{"formula": "OsAl", "sg": "Pm-3m, cubic", "xc": "RPBE on rescaled r2SCAN geometries", "remark": "not checked against measurements", "bulk ballistic conductance per unit area along [111] at room temperature [×10¹⁵ S/m²]": 1.35}